An O atom (bonded to 1 In and 2 Ga at 1.84 to 2.16 Å) in indium gallium oxide (amorphous, 1 In per 2 Ga) (defect-free, quenched sample 8) was studied in HSE06 on r²SCAN geometries (remark: such values missed their lab check; a learned potential made the glass), where its ¹⁷O QCC (C_Q) equals 5.75 MHz.